{"compound": "MoO2Cl2 on the Co(0001) surface covered by one monolayer of H occupying fcc threefold hollows", "system": "adsorbed without dissociation, 1.19/nm²", "method": "r2SCAN+rVV10", "shortest nonbonded distance from O of the adsorbed species to Co of the substrate surface [Å]": 3.32, "largest Mo-O bond length change upon adsorption [Å]": 0.006, "largest Mo-Cl bond length change upon adsorption [Å]": 0.003}